Task: estimate the RPBE result for Cu5S4 (No. 121) (remark: on (112)).
Answer: RPBE electric double-layer capacitance 12.1 μF/cm² and E_pzc from RPBE 0.60 V

Task: estimate the RPBE result for Sn3LiSe4 (No. 139) (remark: on (100)).
Answer: RPBE electric double-layer capacitance 12.8 μF/cm² and E_pzc from RPBE -0.33 V

Q: What does RPBE give for Ga2SbTe3 (Immm) (remark: on (001))?
A: The RPBE electric double-layer capacitance is 15.7 μF/cm² and the E_pzc from RPBE is -0.36 V.

Q: What does RPBE give for Sn2CdAs2 (No. 166) (remark: on (0001))?
A: The RPBE electric double-layer capacitance is 16.9 μF/cm² and the E_pzc from RPBE is -0.60 V.

Q: What does RPBE give for GaCu (No. 62) (remark: on (100))?
A: The RPBE electric double-layer capacitance is 16.5 μF/cm² and the E_pzc from RPBE is -0.55 V.

Task: estimate the RPBE result for Pd5Ge (No. 12) (remark: on (023)).
Answer: RPBE electric double-layer capacitance 16.0 μF/cm² and E_pzc from RPBE 0.12 V

Task: estimate the RPBE result for NiAuIn2 (P-3m1) (remark: on (10−10)).
Answer: RPBE electric double-layer capacitance 18.6 μF/cm² and E_pzc from RPBE -0.91 V